{"formula": "ZrSnS4 (zirconium tin sulfide)", "sg": "Imma, orthorhombic", "case": "(110) facet, film thickness 5.1 Å", "xc": "optB88-vdW", "ionization potential (IP) [eV]": 6.17}